DFT results

r2SCAN gives a neutral Ta-site vacancy (V_Ta) in TaTi2Si3 (tantalum titanium silicide) (space group P2/m, no. 10) (supercell of 36 atoms) an average nearest-neighbor outward relaxation at the defect site of -0.050 Å and a displacement d_max of the most displaced host atom of 0.102 Å.

Experiment gives In6WO12 (R-3) a = 9.48, c = 8.941 Å (rhombohedral, powder, X-ray diffraction). r2SCAN gives In6WO12 (indium tungsten oxide) (space group R-3, no. 148) an a-axis lattice constant of 9.537 Å and a lattice parameter c of 8.973 Å.

MACE-MPA-0 (machine-learned potential) predicts that Cs2CuAgO2 (cesium copper silver oxide) (space group Fmmm, no. 69) has a B0 of 23 GPa.

HSE06 gives a (100)-oriented surface of Zr2WGe2 (zirconium tungsten germanide) (space group P4/mbm, no. 127) (slab thickness = 6.8 Å) an average DOS within approximately ±0.2 eV of the Fermi level of 0.715 states/eV per atom.

r2SCAN+rVV10 gives Ni substituting for Si in LaPdGa2Si (space group C2) (1 in 5) a substitutional energy of 0.77 eV.

r2SCAN gives Ag2HgSiS3Se (space group Cm) a mh* (harmonic average over directions) of 0.960 m0.

r2SCAN gives the neutral Fe self-interstitial (Fe_i) in GdFeSi (gadolinium iron silicide) (space group P4/nmm, no. 129) (vs. pure elements, 24 atoms/cell) (remark: doubtful) a formation energy E_f of 2.39 eV.

RPA@r2SCAN gives Ta6RhNi intermetallic (space group Pm-3, no. 200) a heat of formation of -0.19 eV atom⁻¹.

MS-B86bl predicts that the (10-10) surface of LaRuZn (space group P-62m) (6.0 Å film) (remark: doubtful: it includes the strain energy of another functional's geometry) has a surface energy σ of 1.10 J m⁻².

r2SCAN predicts that L12 Pd3Pu has an average DOS within approximately ±0.2 eV of the Fermi level of 2.611 states/eV per atom and a mean Fermi velocity ⟨vF⟩ of 1.074 10⁵ m/s.

HSE06 predicts that Cu-site B in stannite CdCu2SiTe4 (site fraction 1/8) has a calculated maximum bandgap in the neighbourhood of the Fermi energy of 0.852 eV and a calculated HOMO-LUMO gap of 0.000 eV.

LDA predicts that the (100) surface of ZnIn2SnSb4 (space group I-42m) (12.8 Å film) has a calculated band gap Eg of 0.42 eV.

HSE06 predicts that a neutral N-site vacancy (v_N) in V2ZnN (vanadium zinc nitride) (space group R-3m, no. 166) (supercell of 28 atoms) has an average DOS within approximately ±0.4 eV of the Fermi level of 0.400 states/eV per atom.

GAM gives a (010)-oriented surface of Mg6SSe5 (space group C2/m, no. 12) (slab thickness = 11.5 Å) a conduction band minimum below the vacuum level of 3.82 eV.

r2SCAN predicts that Se substituting for C (Se_C) in ZnTi3CN (space group P-3m1, no. 164) (1 out of 8) has an a-axis lattice constant of 3.086 Å, a lattice parameter c of 18.21 Å, an average distance from the dopant site to its 6 nearest neighbors of 2.343 Å and a volume change per atom of 2.512 %.

r2SCAN predicts that C substituting for O (C_O) (next to 5 Hf and 1 Zr) in Hf3ZrO (hafnium zirconium oxide) (space group P1, no. 1) (1 out of 6) has an a-axis lattice constant of 5.625 Å, a cell length b of 6.080 Å, a lattice parameter c of 6.080 Å, an average distance from the dopant site to its 6 nearest neighbors of 2.246 Å and a volume change per atom of 0.739 %.